Compound & Symmetry & Theory & Remark & Net moment [μB per atom] \\
\hline
rhombohedral Ba4Au2Br & R-3m, no. 166 & r2SCAN+rVV10 & the magnetic order is undecided & 0.11 \\
monoclinic CsYSeS & P21/m, no. 11 & r²SCAN & - & 0.00 \\